Computed values

crystal  system  functional  remark  H − H(separated reactants) at 298 K [kJ/mol]
product complex of the gas-phase ligand exchange Ru(CH3)Cp(CO)2 + BH3 → RuHCp(CO)2 + BH2CH3  2S+1 = 1  ωB97M-V//ωB97X-D3(BJ)  not checked against measurements  -110.5
the reactant complex of the gas-phase insertion NbBr5 + SiH2 → Nb(SiH2Br)Br4  singlet  r2SCAN-D4//ωB97X-D3(BJ)  not checked against measurements  -130.0
the reactant complex of the gas-phase silylation ScCl3 + SiH4 → Sc(SiH3)Cl2 + HCl  singlet  ωB97M-V//ωB97X-D3(BJ)  not checked against measurements  -38.7
intermediate in the gas-phase ligand metathesis WF6 + BH3 → WHF5 + BH2F  singlet state, after bond formation but before bond cleavage  PW6B95-D3(BJ)//ωB97X-D3(BJ)  not checked against measurements  -25.4
complex of In(SiH3)Cl2 with HCl resulting from gas-phase silyl group transfer between InCl3 and SiH4  2S+1 = 1  ωB97M-V//ωB97X-D3(BJ)  not checked against measurements  25.5
reactant complex of the gas-phase reaction Hf(CH3)2Cp2 + SiF(OH)(OSiH3)2 → Hf(OSiF(OSiH3)2)(CH3)Cp2 + CH4  singlet; second reactant: a molecular model of a silanol beside a fluoride; surface modeled: silica  r2SCAN-D4//ωB97X-D3(BJ)  not checked against measurements  -27.1
the product complex of the gas-phase silylation Cu(Me-amd) + SiH4 → Cu(SiH3) + HMe-amd  singlet; HMe-amd: N,N'-dimethylacetamidine, Me-amd: N,N'-dimethylacetamidinate  ωB97M-V//ωB97X-D3(BJ)  not checked against measurements  -150.7
product complex of the gas-phase protolysis Ti(N(CH3)2)4 + HCl → Ti(N(CH3)2)3Cl + HN(CH3)2  2S+1 = 1  PBE0-D3(BJ)//ωB97X-D3(BJ)  not checked against measurements  -136.0
the reactant complex of the gas-phase silylation RhCl(CO)2 + SiH2Cl2 → Rh(SiHCl2)(CO)2 + HCl  singlet  r2SCAN-D4//ωB97X-D3(BJ)  not checked against measurements  -77.6
an intermediate of the gas-phase insertion AlH(CH3)2 + SiF2 → Al(SiHF2)(CH3)2  singlet, with both the old and the new bonds, off the path  r2SCAN-D4//ωB97X-D3(BJ)  not checked against measurements  -109.6
encounter complex for gas-phase conversion of TiF4 and Al(CH3)2Cl into TiClF3 and Al(CH3)2F by ligand exchange  2S+1 = 1  PBE0-D3(BJ)//ωB97X-D3(BJ)  not checked against measurements  -47.5
encounter complex for gas-phase conversion of SiH3N(CH3)2 and Al(CH3)2Cl into SiH2ClN(CH3)2 and AlH(CH3)2 by ligand exchange  2S+1 = 1  ωB97M-V//ωB97X-D3(BJ)  not checked against measurements  -112.6